DFT results

With derived from HSE06, and from the study of doping limits (r²SCAN, against HSE06's band edges), we obtain for magnesium indium selenide (space group I-4, No. 82) a Fermi energy range ΔE_F between the two doping limits of 1.18 eV.
With derived from HSE06, and from the study of doping limits (r²SCAN+rVV10, against HSE06's band edges), we obtain for InMgPTe (space group Pmn2_1, No. 31) a Fermi energy range ΔE_F between the two doping limits of 1.23 eV.
With derived from HSE06, and from the study of doping limits (r²SCAN, against HSE06's band edges), we obtain for In6Mg6Li6Te17Se (space group P1, No. 1) a Fermi energy range ΔE_F between the two doping limits of 0.51 eV.
Calculations on NaLi4Mg4Zn5BeAl5Te20 (space group I-4) with derived from HSE06, and from the study of doping limits (r²SCAN, against HSE06's band edges) yield a Fermi energy range ΔE_F between the two doping limits of 0.41 eV.
With derived from HSE06, and from the study of doping limits (r²SCAN+rVV10, against HSE06's band edges), we obtain for SnMgLi2Se4 (space group Pc, No. 7) a Fermi energy range ΔE_F between the two doping limits of 1.15 eV.
Calculations on HgAg2SiTeSe3 (space group Cm, No. 8) with derived from HSE06, and from the study of doping limits (r²SCAN+rVV10, against HSE06's band edges) yield a Fermi energy range ΔE_F between the two doping limits of 0.38 eV.
With derived from HSE06, and from the study of doping limits (r²SCAN+rVV10, against HSE06's band edges), we obtain for Mg17Sb4Te11 (space group Imm2, No. 44) a Fermi energy range ΔE_F between the two doping limits of 0.68 eV.
Calculations on Tl10Sr12O17 (space group C2/m) with derived from HSE06, and from the study of doping limits (r²SCAN+rVV10, against HSE06's band edges) yield a Fermi energy range ΔE_F between the two doping limits of 1.40 eV.
With derived from HSE06, and from the study of doping limits (r²SCAN+rVV10, against HSE06's band edges), we obtain for CaYGaSe4 (space group Pnma) a Fermi energy range ΔE_F between the two doping limits of 0.95 eV.
Calculations on MgAl2Te2Se2 (space group R-3m) with derived from HSE06+D3, and from the study of doping limits (r²SCAN+rVV10, against HSE06's band edges) yield a Fermi energy range ΔE_F between the two doping limits of 1.33 eV.
Calculations on GaIn4Mg10Na5Te20 (space group P2_1, No. 4) with derived from HSE06, and from the study of doping limits (r²SCAN+rVV10, against HSE06's band edges) yield a Fermi energy range ΔE_F between the two doping limits of 0.57 eV.
With derived from HSE06, and from the study of doping limits (r²SCAN+rVV10, against HSE06's band edges), we obtain for CuAg2AsSe4 (space group I-4, No. 82) a Fermi energy range ΔE_F between the two doping limits of 0.56 eV.
Calculations on KGaSb4Si2Se12 (space group P-42c) with derived from HSE06, and from the study of doping limits (r²SCAN+rVV10, against HSE06's band edges) yield a Fermi energy range ΔE_F between the two doping limits of 0.46 eV.
With derived from HSE06, and from the study of doping limits (r²SCAN+rVV10, against HSE06's band edges), we obtain for KNaAl2Si2Te2Se6 (space group P1) a Fermi energy range ΔE_F between the two doping limits of 0.51 eV.
Calculations on Pt4Zn5Mg3O16 (space group Cm, No. 8) with derived from HSE06, and from the study of doping limits (r²SCAN, against HSE06's band edges) yield a Fermi energy range ΔE_F between the two doping limits of 0.76 eV.
Calculations on Al3InZn2Se8 (space group P-4, No. 81) with derived from HSE06, and from the study of doping limits (r²SCAN+rVV10, against HSE06's band edges) yield a Fermi energy range ΔE_F between the two doping limits of 1.31 eV.
Calculations on CuLu3SiS7 (space group P6_3, No. 173) with derived from HSE06, and from the study of doping limits (r²SCAN, against HSE06's band edges) yield a Fermi energy range ΔE_F between the two doping limits of 1.24 eV.
With derived from HSE06, and from the study of doping limits (r²SCAN, against HSE06's band edges), we obtain for MgNaSiTeSe2 (space group C2/m, No. 12) a Fermi energy range ΔE_F between the two doping limits of 0.91 eV.
With derived from HSE06, and from the study of doping limits (r²SCAN+rVV10, against HSE06's band edges), we obtain for Al5InZn3Se12 (space group C2, No. 5) a Fermi energy range ΔE_F between the two doping limits of 0.52 eV.
Calculations on aluminium telluride (space group Cc, No. 9) with derived from HSE06, and from the study of doping limits (r²SCAN+rVV10, against HSE06's band edges) yield a Fermi energy range ΔE_F between the two doping limits of 2.07 eV.